ZnYAsO [P4/nmm, no. 129] by a calculation of effective masses (r2SCAN on HSE06's structure, without spin-orbit coupling) -> effective hole mass mh* along the direction of smallest mass 0.29 mₑ, hole effective mass in the heaviest direction 1.99 mₑ, energy separation between the highest and second-highest valence bands at the VBM k-point 0.72 eV, smallest vertical gap to the next band up among states near the conduction band edge 0.00 eV, minimum VB1–VB2 splitting over states near the VBM 0.00 eV, energy separation between the CBM and the opposite-spin conduction band edge 0.00 eV
Sr4GeP4 [P-43n, no. 218] by r2SCAN+rVV10 -> mass per unit volume 3.73 g/cc, energy relative to competing phases -33 meV per atom, cohesion energy 4.06 eV atom⁻¹
TiLi3SbO6 [C2, no. 5] by DD-r2SCANH with spin-orbit coupling -> Eg^dir − Eg (DD-r2SCANH) 0.17 eV
HgLi2SiSe4 [I-42m, no. 121] by HSE06 -> calculated Eg (direct) 2.30 eV, mass per unit volume 4.83 g/cc, energy relative to competing phases -7 meV per atom